Computed values

* monoclinic GaRuO4 (P2_1/c): r²SCAN rate of change of the band gap with pressure -5.8 meV/GPa, calculated band-gap deformation potential dE_g/d ln V 1.30 eV, calculated rate of change of the minimum vertical gap with the natural logarithm of volume 1.51 eV, volume dependence of the magnetic moment, ∂ln m/∂ln V 0.63, bulk modulus B 222 GPa
* orthorhombic perovskite yttrium indate: r²SCAN shifted to the HSE06 gap refractive index n (λ → ∞) 1.99, ion-clamped dielectric constant 3.95, index of refraction at 589 nm 2.02, double refraction at long wavelengths 0.039, Δn(589 nm) 0.040, Vd 38
* rhombohedral Na2PbVBr6 (R3): r²SCAN+U+rVV10 electron effective mass m* 1.10 m_e
* monoclinic Hf6N5 (C2/m): r²SCAN elastic tensor component C44 137 GPa, elastic tensor component C55 155 GPa, elastic tensor component C66 134 GPa, elastic tensor component C15 -15.2 GPa, elastic tensor component C25 15.2 GPa, elastic tensor component C35 5.1 GPa
* rhombohedral Mn2Rh4GaGe (R-3m): r²SCAN ε2 at 0.5 eV excluding the intraband (Drude) term 13, ε2 at 0.75 eV excluding the intraband (Drude) term 24, ε2 at 1 eV excluding the intraband (Drude) term 28, ε2 at 1.25 eV excluding the intraband (Drude) term 25, ε2 at 1.5 eV excluding the intraband (Drude) term 22, ε2 at 2 eV excluding the intraband (Drude) term 19
* Fr2NaMgF6 (Fm-3m): HSE largest magnitude of the magnetisation integrated over one F-centred atomic sphere 0.13 Bohr magnetons, largest magnitude of the magnetisation integrated over one Fr-centred atomic sphere 0.10 Bohr magnetons
* monoclinic Na2In3Ge (Cm): r²SCAN average volume of sodium atoms by Bader partitioning 10.6 Å³, average volume of indium atoms by Bader partitioning 33.4 Å³, average volume of germanium atoms by Bader partitioning 33.8 Å³
* monoclinic TlRhCl6 (C2): r²SCAN+rVV10 intralayer electron effective mass 2.5 m_e, density-of-states mass of conduction electrons 2.3 m_e, effective conduction band density of states (300 K) 8.6e+19 per cm³, gap to the next-higher conduction band 0.27 eV, hole effective mass mh* 2.1 m_e, in-plane hole mass 2.3 m_e
* GdAl22O34 (P-1): r²SCAN effective mass of holes at 4° to the a-axis 21 m_e
* tetragonal LaTi2Ir2 (I4/mmm): r²SCAN occupation n_5d per Ir atom 8.0, occupied Ir 5d band center relative to the Fermi level -3.22 eV
* SmNiAs (P-6m2): r²SCAN volume per atom 19 A^3/atom
* tetragonal ScTi3Co4 (P4/mmm): r²SCAN elastic tensor component C11 258 GPa, elastic tensor component C12 91.5 GPa, elastic tensor component C13 87.3 GPa, elastic tensor component C33 259 GPa, elastic tensor component C44 82.6 GPa, elastic tensor component C66 87.6 GPa
* hexagonal LiPrSn (P6_3mc), 119Sn Mössbauer spectroscopy: r²SCAN average Mössbauer isomer shift (IS) referenced to CaSnO3 or SnO2 1.81 mm/s
* rhombohedral Cr3SnS8 (R-3m): r²SCAN magnetic moment 0.5 Bohr magnetons per atom
* Ba2PdPt2 (Immm): r²SCAN avg. Im ε_inter for λ from 800 to 2500 nm 26
* Sr2AuSi (Amm2): r²SCAN Fermi-level density of states g(EF) in the presence of SOC 0.48 per eV per atom